Calculations on V2NbB4 (Immm) with LDA yield a D(E) averaged from about 0.2 eV below to about 0.2 eV above EF of 0.393 states/eV per atom.